First-principles data

1. Nb6Zr20CaN27 [C2/m]: r2SCAN magnetic moment 0.00 μB per atom
2. Sr4PtTi3O12 [P4/mmm], no spin: r2SCAN volume 12.0 Å³ per atom
3. Bi30Sn2In32O [Pm]: r2SCAN+rVV10 density 8.66 g/cm³, energy above competing phases 40 meV/atom, cohesive energy 2.67 eV/atom, states at Fermi level 0.30 per eV per atom
4. hexagonal YGaO3 [P63cm], neutral O vacancy: r2SCAN change of the net moment by a vacancy 0.00 μB